Calculated properties

[r²SCAN] rhombohedral Pb2O3 (space group No. 148): computed V(dE_g/dV) = 5.78 eV, computed change in the smallest direct energy gap per unit volumetric strain = 5.55 eV
[r²SCAN] Mn4GeS8 (space group F222): computed V(dE_g/dV) = 2.82 eV, computed change in the smallest direct energy gap per unit volumetric strain = 1.85 eV, normalized volume derivative of the magnetic moment, (V/M)(dM/dV) = 0.11
[r²SCAN] CuPdF4 (space group P21/c): computed V(dE_g/dV) = 1.90 eV, computed change in the smallest direct energy gap per unit volumetric strain = 1.50 eV, normalized volume derivative of the magnetic moment, (V/M)(dM/dV) = 0.21
[r²SCAN] orthorhombic InNbF5 (space group No. 74): computed V(dE_g/dV) = 0.94 eV, computed change in the smallest direct energy gap per unit volumetric strain = 0.86 eV, normalized volume derivative of the magnetic moment, (V/M)(dM/dV) = 0.00
[r²SCAN] orthorhombic SbF3 (space group No. 19): computed V(dE_g/dV) = 0.37 eV, computed change in the smallest direct energy gap per unit volumetric strain = -0.07 eV
[r²SCAN] orthorhombic GeTe2F12 (space group No. 58): computed V(dE_g/dV) = 1.79 eV, computed change in the smallest direct energy gap per unit volumetric strain = 1.52 eV
[r²SCAN] orthorhombic PbSO4 (space group No. 62): computed V(dE_g/dV) = -3.14 eV, computed change in the smallest direct energy gap per unit volumetric strain = -3.03 eV
[r²SCAN] orthorhombic PbHfS3 (space group No. 62): computed V(dE_g/dV) = 3.24 eV, computed change in the smallest direct energy gap per unit volumetric strain = 3.17 eV